pair of neutral Ru and Hg atoms in vacuum, lowest-energy spin-unrestricted solution found / scalar-relativistic r²SCAN / total spin squared ⟨S²⟩ at an interatomic distance of 2.6 Å: 6.02
pair of neutral Zn and Sb atoms in vacuum, lowest-energy spin-unrestricted solution found / scalar-relativistic r²SCAN / total spin squared ⟨S²⟩ at an interatomic distance of 1.3 Å: 0.76 / total spin squared ⟨S²⟩ at an interatomic distance of 1.4 Å: 0.76 / total spin squared ⟨S²⟩ at an interatomic distance of 1.5 Å: 0.76 / total spin squared ⟨S²⟩ at an interatomic distance of 1.6 Å: 0.76 / total spin squared ⟨S²⟩ at an interatomic distance of 1.8 Å: 0.76 / total spin squared ⟨S²⟩ at an interatomic distance of 2 Å: 0.76
an isolated pair of neutral Os and Pb atoms, lowest electronic state found, spin-unrestricted / scalar-relativistic r²SCAN / total spin squared ⟨S²⟩ at an interatomic distance of 1.6 Å: 2.03 / total spin squared ⟨S²⟩ at an interatomic distance of 1.8 Å: 2.03 / total spin squared ⟨S²⟩ at an interatomic distance of 2 Å: 2.07 / total spin squared ⟨S²⟩ at an interatomic distance of 2.2 Å: 2.17 / total spin squared ⟨S²⟩ at an interatomic distance of 2.4 Å: 2.42
an isolated pair of neutral B and Ca atoms, lowest electronic state found, spin-unrestricted / scalar-relativistic r²SCAN / total spin squared ⟨S²⟩ at an interatomic distance of 0.35 Å: 0.75 / total spin squared ⟨S²⟩ at an interatomic distance of 0.4 Å: 0.75 / total spin squared ⟨S²⟩ at an interatomic distance of 0.45 Å: 0.75 / total spin squared ⟨S²⟩ at an interatomic distance of 0.5 Å: 0.75 / total spin squared ⟨S²⟩ at an interatomic distance of 0.6 Å: 0.76 / total spin squared ⟨S²⟩ at an interatomic distance of 0.7 Å: 0.75
pair of neutral Be and Kr atoms in vacuum, lowest-energy spin-unrestricted solution found / scalar-relativistic r²SCAN / total spin squared ⟨S²⟩ at an interatomic distance of 1.4 Å: 0.00 / total spin squared ⟨S²⟩ at an interatomic distance of 1.5 Å: 0.00 / total spin squared ⟨S²⟩ at an interatomic distance of 1.6 Å: 0.00 / total spin squared ⟨S²⟩ at an interatomic distance of 1.8 Å: 0.00 / total spin squared ⟨S²⟩ at an interatomic distance of 2 Å: 0.00 / total spin squared ⟨S²⟩ at an interatomic distance of 2.2 Å: 0.00
pair of neutral Kr and Cs atoms in vacuum, lowest-energy spin-unrestricted solution found / scalar-relativistic r²SCAN / total spin squared ⟨S²⟩ at an interatomic distance of 2.2 Å: 0.75 / total spin squared ⟨S²⟩ at an interatomic distance of 2.4 Å: 0.75 / total spin squared ⟨S²⟩ at an interatomic distance of 2.6 Å: 0.75 / total spin squared ⟨S²⟩ at an interatomic distance of 2.8 Å: 0.75 / total spin squared ⟨S²⟩ at an interatomic distance of 3 Å: 0.75 / total spin squared ⟨S²⟩ at an interatomic distance of 3.25 Å: 0.75
an isolated pair of neutral As and Zr atoms, lowest electronic state found, spin-unrestricted / scalar-relativistic r²SCAN / total spin squared ⟨S²⟩ at an interatomic distance of 0.3 Å: 0.76 / total spin squared ⟨S²⟩ at an interatomic distance of 0.35 Å: 0.81 / total spin squared ⟨S²⟩ at an interatomic distance of 0.4 Å: 0.75 / total spin squared ⟨S²⟩ at an interatomic distance of 0.45 Å: 0.75 / total spin squared ⟨S²⟩ at an interatomic distance of 0.5 Å: 0.75 / total spin squared ⟨S²⟩ at an interatomic distance of 0.6 Å: 0.75
pair of neutral Cl and Nb atoms in vacuum, lowest-energy spin-unrestricted solution found / scalar-relativistic r²SCAN / total spin squared ⟨S²⟩ at an interatomic distance of 0.25 Å: 2.08 / total spin squared ⟨S²⟩ at an interatomic distance of 0.3 Å: 2.04 / total spin squared ⟨S²⟩ at an interatomic distance of 0.35 Å: 6.00 / total spin squared ⟨S²⟩ at an interatomic distance of 0.4 Å: 0.00 / total spin squared ⟨S²⟩ at an interatomic distance of 0.45 Å: 0.00 / total spin squared ⟨S²⟩ at an interatomic distance of 0.5 Å: 0.00
an isolated pair of neutral Mn and Tl atoms, lowest electronic state found, spin-unrestricted / scalar-relativistic r²SCAN / total spin squared ⟨S²⟩ at an interatomic distance of 1.3 Å: 12.01 / total spin squared ⟨S²⟩ at an interatomic distance of 1.4 Å: 3.08 / total spin squared ⟨S²⟩ at an interatomic distance of 1.5 Å: 6.88 / total spin squared ⟨S²⟩ at an interatomic distance of 1.6 Å: 6.78 / total spin squared ⟨S²⟩ at an interatomic distance of 1.8 Å: 6.77 / total spin squared ⟨S²⟩ at an interatomic distance of 2 Å: 6.89
pair of neutral Rb and Au atoms in vacuum, lowest-energy spin-unrestricted solution found / scalar-relativistic r²SCAN / total spin squared ⟨S²⟩ at an interatomic distance of 0.8 Å: 0.00 / total spin squared ⟨S²⟩ at an interatomic distance of 0.9 Å: 0.00 / total spin squared ⟨S²⟩ at an interatomic distance of 1 Å: 0.00 / total spin squared ⟨S²⟩ at an interatomic distance of 1.1 Å: 0.00 / total spin squared ⟨S²⟩ at an interatomic distance of 1.2 Å: 0.00 / total spin squared ⟨S²⟩ at an interatomic distance of 1.3 Å: 0.00
pair of neutral He and Rh atoms in vacuum, lowest-energy spin-unrestricted solution found / scalar-relativistic r²SCAN / total spin squared ⟨S²⟩ at an interatomic distance of 0.3 Å: 0.75 / total spin squared ⟨S²⟩ at an interatomic distance of 0.35 Å: 0.75 / total spin squared ⟨S²⟩ at an interatomic distance of 0.4 Å: 0.75 / total spin squared ⟨S²⟩ at an interatomic distance of 0.45 Å: 0.75 / total spin squared ⟨S²⟩ at an interatomic distance of 0.5 Å: 0.75 / total spin squared ⟨S²⟩ at an interatomic distance of 0.6 Å: 0.75
an isolated pair of neutral Ti and Fe atoms, lowest electronic state found, spin-unrestricted / scalar-relativistic r²SCAN / total spin squared ⟨S²⟩ at an interatomic distance of 0.5 Å: 2.02 / total spin squared ⟨S²⟩ at an interatomic distance of 0.6 Å: 0.00 / total spin squared ⟨S²⟩ at an interatomic distance of 0.7 Å: 0.00 / total spin squared ⟨S²⟩ at an interatomic distance of 0.8 Å: 0.00 / total spin squared ⟨S²⟩ at an interatomic distance of 0.9 Å: 0.00 / total spin squared ⟨S²⟩ at an interatomic distance of 1 Å: 0.00
pair of neutral Be and V atoms in vacuum, lowest-energy spin-unrestricted solution found / scalar-relativistic r²SCAN / total spin squared ⟨S²⟩ at an interatomic distance of 1.3 Å: 3.92 / total spin squared ⟨S²⟩ at an interatomic distance of 1.4 Å: 3.97 / total spin squared ⟨S²⟩ at an interatomic distance of 1.5 Å: 8.99 / total spin squared ⟨S²⟩ at an interatomic distance of 1.6 Å: 9.02 / total spin squared ⟨S²⟩ at an interatomic distance of 1.8 Å: 9.06 / total spin squared ⟨S²⟩ at an interatomic distance of 2 Å: 8.77
pair of neutral B and Hg atoms in vacuum, lowest-energy spin-unrestricted solution found / scalar-relativistic r²SCAN / total spin squared ⟨S²⟩ at an interatomic distance of 1.1 Å: 0.75 / total spin squared ⟨S²⟩ at an interatomic distance of 1.2 Å: 0.75 / total spin squared ⟨S²⟩ at an interatomic distance of 1.3 Å: 0.76 / total spin squared ⟨S²⟩ at an interatomic distance of 1.4 Å: 0.76 / total spin squared ⟨S²⟩ at an interatomic distance of 1.5 Å: 0.76 / total spin squared ⟨S²⟩ at an interatomic distance of 1.6 Å: 0.76
pair of neutral Ca and Cr atoms in vacuum, lowest-energy spin-unrestricted solution found / scalar-relativistic r²SCAN / total spin squared ⟨S²⟩ at an interatomic distance of 1.1 Å: 1.00 / total spin squared ⟨S²⟩ at an interatomic distance of 1.2 Å: 1.00 / total spin squared ⟨S²⟩ at an interatomic distance of 1.3 Å: 1.00 / total spin squared ⟨S²⟩ at an interatomic distance of 1.4 Å: 1.00 / total spin squared ⟨S²⟩ at an interatomic distance of 1.5 Å: 1.00 / total spin squared ⟨S²⟩ at an interatomic distance of 1.6 Å: 6.08
pair of neutral Mg and Kr atoms in vacuum, lowest-energy spin-unrestricted solution found / scalar-relativistic r²SCAN / total spin squared ⟨S²⟩ at an interatomic distance of 0.5 Å: 1.00 / total spin squared ⟨S²⟩ at an interatomic distance of 0.6 Å: 1.00 / total spin squared ⟨S²⟩ at an interatomic distance of 0.7 Å: 2.00 / total spin squared ⟨S²⟩ at an interatomic distance of 0.8 Å: 0.00 / total spin squared ⟨S²⟩ at an interatomic distance of 0.9 Å: 0.00 / total spin squared ⟨S²⟩ at an interatomic distance of 1 Å: 0.00
an isolated pair of neutral Hf and Os atoms, lowest electronic state found, spin-unrestricted / scalar-relativistic r²SCAN / total spin squared ⟨S²⟩ at an interatomic distance of 1.6 Å: 0.12 / total spin squared ⟨S²⟩ at an interatomic distance of 1.8 Å: 0.00 / total spin squared ⟨S²⟩ at an interatomic distance of 2 Å: 0.07
an isolated pair of neutral Zn and Hf atoms, lowest electronic state found, spin-unrestricted / scalar-relativistic r²SCAN / total spin squared ⟨S²⟩ at an interatomic distance of 1.4 Å: 6.01 / total spin squared ⟨S²⟩ at an interatomic distance of 1.5 Å: 6.01 / total spin squared ⟨S²⟩ at an interatomic distance of 1.6 Å: 6.01 / total spin squared ⟨S²⟩ at an interatomic distance of 1.8 Å: 6.01 / total spin squared ⟨S²⟩ at an interatomic distance of 2 Å: 6.01 / total spin squared ⟨S²⟩ at an interatomic distance of 2.2 Å: 2.28
pair of neutral N and In atoms in vacuum, lowest-energy spin-unrestricted solution found / scalar-relativistic r²SCAN / total spin squared ⟨S²⟩ at an interatomic distance of 1.6 Å: 2.02 / total spin squared ⟨S²⟩ at an interatomic distance of 1.8 Å: 2.03 / total spin squared ⟨S²⟩ at an interatomic distance of 2 Å: 2.05
an isolated pair of neutral Sr and Hg atoms, lowest electronic state found, spin-unrestricted / scalar-relativistic r²SCAN / total spin squared ⟨S²⟩ at an interatomic distance of 2.4 Å: 2.01 / total spin squared ⟨S²⟩ at an interatomic distance of 2.6 Å: 0.00 / total spin squared ⟨S²⟩ at an interatomic distance of 2.8 Å: 0.00 / total spin squared ⟨S²⟩ at an interatomic distance of 3 Å: 0.00 / total spin squared ⟨S²⟩ at an interatomic distance of 3.25 Å: 0.00 / total spin squared ⟨S²⟩ at an interatomic distance of 3.5 Å: 0.00
pair of neutral Be and Cs atoms in vacuum, lowest-energy spin-unrestricted solution found / scalar-relativistic r²SCAN / total spin squared ⟨S²⟩ at an interatomic distance of 1.5 Å: 3.76 / total spin squared ⟨S²⟩ at an interatomic distance of 1.6 Å: 3.76 / total spin squared ⟨S²⟩ at an interatomic distance of 1.8 Å: 3.75 / total spin squared ⟨S²⟩ at an interatomic distance of 2 Å: 3.75 / total spin squared ⟨S²⟩ at an interatomic distance of 2.2 Å: 0.78 / total spin squared ⟨S²⟩ at an interatomic distance of 2.4 Å: 0.77
pair of neutral C and Ca atoms in vacuum, lowest-energy spin-unrestricted solution found / scalar-relativistic r²SCAN / total spin squared ⟨S²⟩ at an interatomic distance of 0.35 Å: 0.00 / total spin squared ⟨S²⟩ at an interatomic distance of 0.4 Å: 0.00 / total spin squared ⟨S²⟩ at an interatomic distance of 0.45 Å: 0.00 / total spin squared ⟨S²⟩ at an interatomic distance of 0.5 Å: 0.00 / total spin squared ⟨S²⟩ at an interatomic distance of 0.6 Å: 0.00 / total spin squared ⟨S²⟩ at an interatomic distance of 0.7 Å: 0.00
pair of neutral I and Ta atoms in vacuum, lowest-energy spin-unrestricted solution found / scalar-relativistic r²SCAN / total spin squared ⟨S²⟩ at an interatomic distance of 0.9 Å: 0.00 / total spin squared ⟨S²⟩ at an interatomic distance of 1 Å: 0.00 / total spin squared ⟨S²⟩ at an interatomic distance of 1.1 Å: 0.00 / total spin squared ⟨S²⟩ at an interatomic distance of 1.2 Å: 0.00 / total spin squared ⟨S²⟩ at an interatomic distance of 1.3 Å: 0.00 / total spin squared ⟨S²⟩ at an interatomic distance of 1.4 Å: 2.01
pair of neutral S and Ru atoms in vacuum, lowest-energy spin-unrestricted solution found / scalar-relativistic r²SCAN / total spin squared ⟨S²⟩ at an interatomic distance of 2 Å: 6.01
an isolated pair of neutral Sc and Os atoms, lowest electronic state found, spin-unrestricted / scalar-relativistic r²SCAN / total spin squared ⟨S²⟩ at an interatomic distance of 1.3 Å: 0.76 / total spin squared ⟨S²⟩ at an interatomic distance of 1.4 Å: 0.76 / total spin squared ⟨S²⟩ at an interatomic distance of 1.5 Å: 0.76 / total spin squared ⟨S²⟩ at an interatomic distance of 1.6 Å: 0.76 / total spin squared ⟨S²⟩ at an interatomic distance of 1.8 Å: 0.78 / total spin squared ⟨S²⟩ at an interatomic distance of 2 Å: 0.81
an isolated pair of neutral He and Ga atoms, lowest electronic state found, spin-unrestricted / scalar-relativistic r²SCAN / total spin squared ⟨S²⟩ at an interatomic distance of 0.07 Å: 3.75 / total spin squared ⟨S²⟩ at an interatomic distance of 0.1 Å: 3.75 / total spin squared ⟨S²⟩ at an interatomic distance of 0.125 Å: 3.75 / total spin squared ⟨S²⟩ at an interatomic distance of 0.15 Å: 3.75 / total spin squared ⟨S²⟩ at an interatomic distance of 0.2 Å: 3.75 / total spin squared ⟨S²⟩ at an interatomic distance of 0.25 Å: 3.75
an isolated pair of neutral Fe and Tc atoms, lowest electronic state found, spin-unrestricted / scalar-relativistic r²SCAN / total spin squared ⟨S²⟩ at an interatomic distance of 1.2 Å: 3.76 / total spin squared ⟨S²⟩ at an interatomic distance of 1.3 Å: 3.77 / total spin squared ⟨S²⟩ at an interatomic distance of 1.4 Å: 0.78 / total spin squared ⟨S²⟩ at an interatomic distance of 1.5 Å: 0.76 / total spin squared ⟨S²⟩ at an interatomic distance of 1.6 Å: 3.78 / total spin squared ⟨S²⟩ at an interatomic distance of 1.8 Å: 4.80
pair of neutral H and Kr atoms in vacuum, lowest-energy spin-unrestricted solution found / scalar-relativistic r²SCAN / total spin squared ⟨S²⟩ at an interatomic distance of 1.2 Å: 0.75 / total spin squared ⟨S²⟩ at an interatomic distance of 1.3 Å: 0.75 / total spin squared ⟨S²⟩ at an interatomic distance of 1.4 Å: 0.75 / total spin squared ⟨S²⟩ at an interatomic distance of 1.5 Å: 0.75 / total spin squared ⟨S²⟩ at an interatomic distance of 1.6 Å: 0.75 / total spin squared ⟨S²⟩ at an interatomic distance of 1.8 Å: 0.75
an isolated pair of neutral Al and Ge atoms, lowest electronic state found, spin-unrestricted / scalar-relativistic r²SCAN / total spin squared ⟨S²⟩ at an interatomic distance of 1.8 Å: 0.79 / total spin squared ⟨S²⟩ at an interatomic distance of 2 Å: 3.75 / total spin squared ⟨S²⟩ at an interatomic distance of 2.2 Å: 3.75
pair of neutral Rh and Te atoms in vacuum, lowest-energy spin-unrestricted solution found / scalar-relativistic r²SCAN / total spin squared ⟨S²⟩ at an interatomic distance of 1.4 Å: 3.76 / total spin squared ⟨S²⟩ at an interatomic distance of 1.5 Å: 0.76 / total spin squared ⟨S²⟩ at an interatomic distance of 1.6 Å: 0.76 / total spin squared ⟨S²⟩ at an interatomic distance of 1.8 Å: 0.76 / total spin squared ⟨S²⟩ at an interatomic distance of 2 Å: 3.76 / total spin squared ⟨S²⟩ at an interatomic distance of 2.2 Å: 3.77
pair of neutral C and Sc atoms in vacuum, lowest-energy spin-unrestricted solution found / scalar-relativistic r²SCAN / total spin squared ⟨S²⟩ at an interatomic distance of 0.35 Å: 0.75 / total spin squared ⟨S²⟩ at an interatomic distance of 0.4 Å: 0.75 / total spin squared ⟨S²⟩ at an interatomic distance of 0.45 Å: 0.75 / total spin squared ⟨S²⟩ at an interatomic distance of 0.5 Å: 0.75 / total spin squared ⟨S²⟩ at an interatomic distance of 0.6 Å: 0.75 / total spin squared ⟨S²⟩ at an interatomic distance of 0.7 Å: 0.75
pair of neutral Ti and Re atoms in vacuum, lowest-energy spin-unrestricted solution found / scalar-relativistic r²SCAN / total spin squared ⟨S²⟩ at an interatomic distance of 0.7 Å: 0.75 / total spin squared ⟨S²⟩ at an interatomic distance of 0.8 Å: 0.75 / total spin squared ⟨S²⟩ at an interatomic distance of 0.9 Å: 0.75 / total spin squared ⟨S²⟩ at an interatomic distance of 1 Å: 0.75 / total spin squared ⟨S²⟩ at an interatomic distance of 1.1 Å: 0.75 / total spin squared ⟨S²⟩ at an interatomic distance of 1.2 Å: 0.75